Computed values

Within LAK + Landauer transport, W at the (114)[1-10] Σ9 STGB of bcc Mo (substituting for Mo, 2.37 solute atoms per nm²) (remark: the same calculation in r2SCAN missed its lab check on pure metals' clean boundaries; the solute hardly binds there; the solute's site lies off the boundary plane; may not be converged) is found to have a change in specific resistance relative to the clean grain boundary of 0.017 fΩ m², an areal resistance of 0.976 fΩ m², a mean electron reflection probability of 53.6 % and a G/A (Landauer) of 0.5493 ×10¹⁵ S/m².